Calculated properties

[revPBE] NaYGe2O6 (P4/mmm), at 4 GPa: average electron effective mass = 0.23 m₀
[DFT (r2SCAN)] GeMg2O6Si (Cc, #9), +3.6% [010] uniaxial strain: average electron effective mass = 0.46 m₀
[DFT (r2SCAN)] K2NbO6Ta (R3m, #160), -2.25% (0001) biaxial strain: average electron effective mass = 0.47 m₀
[rev-vdW-DF2] ordered W0.5Mo0.5O3 (Pm, #6), +1.2% (001) biaxial strain (remark: doubtful): average electron effective mass = 0.89 m₀
[PBE+D4] AlN2P, isolated sheet, biaxial strain ε∥ = +1.6%: average electron effective mass = 0.30 m₀
[DFT-PBEsol] cubic BaO3Ti (Pm-3m, #221), -4.5% (110) biaxial strain, out-of-plane dimension fixed: average electron effective mass = 0.50 m₀ [lab value: BaO3Ti (P4mm): electron mass 6.5 m_e (n-type)]
[DFT-PBEsol] Cd3Zn3S5Se (P3m1), +2% uniaxial strain along [11-20]: average electron effective mass = 0.12 m₀
[DFT (LDA)] CdS2Se2Zn3 (P3m1, #156), -2.4% (0001) biaxial strain: average electron effective mass = 0.08 m₀
[PW91] CaO6SrTi2 (Cmcm, #63) (remark: doubtful): average electron effective mass = 0.69 m₀
[DFT (r2SCAN)] Cd6S4SeTe (P3m1, #156) (remark: doubtful: the gap is so narrow that the bands may be inverted): average electron effective mass = 0.11 m₀
[DFT (r2SCAN)] ordered GeS0.75Se1.25 (C2, #5): average electron effective mass = 1.16 m₀
[DFT (LDA)] AlO3Sc (Cm, #8), -2.4% [100] uniaxial strain (remark: doubtful: the differences between the cells may be largely numerical noise or rounding): average electron effective mass = 1.63 m₀